With TASK, we obtain for an O vacancy with added H near the interface of amorphous Al2O3 on amorphous SiO2 (0.6 Å into the amorphous Al2O3 from interface 1) (remark: one site in one model; includes a wider rearrangement of the stack; the same calculation in HSE06 missed its lab check) an ε(+1/-1) − E_VBM, a-Al2O3 of 4.42 eV.